How well do first-principles methods describe BaNi2Al9 (P6/mmm)?

Lattice constant a
- calculated, DFT (r2SCAN): 7.904 Å
- calculated, DFT-PBE: 7.944 Å
- calculated, DFT-PBEsol: 7.893 Å
- measured: 7.93 Å (single crystal, X-ray diffraction)

Density
- calculated, DFT (r2SCAN): 3.86 g/cm³
- calculated, DFT-PBEsol: 3.897 g/cm³
- measured: 3.8 g/cm³ (single crystal, measured density)

Lattice constant c
- calculated, DFT-PBE: 3.974 Å
- calculated, DFT (r2SCAN): 3.958 Å
- calculated, DFT-PBEsol: 3.93 Å
- measured: 3.96 Å (single crystal, X-ray diffraction)